Rh4VHf3 in No. 139 by DFT-HSE06 → calculated E_gap 0.00 eV